According to optB88-vdW, TlGaSSe in R3m (remark: doubtful: it includes the strain energy of another functional's geometry) has a ΔEf of -0.36 eV per atom. According to LDA, Nb2AuC in R-3m (+1% biaxial strain in the (10-10) plane) has a V/N of 14.6 A^3/atom. According to HSE06, K2AgIrCl6 in P-3m1 (+0.5% uniaxial strain along [1-100]) has a strain averaged over the two transverse directions of -0.162 %. According to PBEsol, AuGaSTe in I212121 has a ΔEf of -0.23 eV per atom. According to LDA, Al2Y in P6/mmm (-1% biaxial strain parallel to (0001)) has an electronic density of states near the Fermi level (within about 0.2 eV) of 0.404 states/eV per atom, an average electron speed at the Fermi level of 5.825 10⁵ m/s and an average in-plane stress (tensile positive) of -1.762 GPa. According to rVV10, GeSe2 in P63mc (-1.5% biaxial strain in the (0001) plane) has a lowest q = 0 optical phonon frequency ν_opt (minus sign if imaginary) of 24.05 1/cm. According to PBEsol, MgN6 in Fddd has a Hill shear modulus of 5.34 GPa, an E_VRH of 13.30 GPa, a VRH Poisson's ratio of 0.246, an isotropic aggregate VP of 3.359 km/s and an aggregate shear-wave velocity VS of 1.950 km/s. According to r²SCAN, RuB2 in Pmmn (+0.75% [001]/[100] shear strain) has a mean nearest-neighbour distance of 1.931 angstrom, a d_min(B–first shell) of 1.819 angstrom and a distance from B to its farthest first-shell neighbor of 1.885 angstrom. At the GFN1-xTB (tight binding) level, SnSi7 in R3m (on the lattice of GeSi7) (remark: doubtful: the gap is so narrow that the bands may be crossed or inverted) shows a theoretical lowest direct bandgap of 0.772 eV. According to HSE06, GaNa2F5 in P4/mmm (remark: doubtful: the cell is unstable against strain in DFT) has a stiffness matrix element C11 of 53.44 GPa, a stiffness matrix element C12 of 4.79 GPa, a stiffness matrix element C13 of 7.68 GPa, a stiffness matrix element C33 of 142.0 GPa and a stiffness matrix element C44 of -21.23 GPa. According to rSCAN, D022 Al3Ta in I4/mmm (-0.5% biaxial strain parallel to (100)) has an electronic density of states near the Fermi level (within about 0.2 eV) of 0.147 states/eV per atom. According to PBEsol, SnGe in C2/m has a lowest q = 0 optical phonon frequency ν_opt (minus sign if imaginary) of 40.09 1/cm.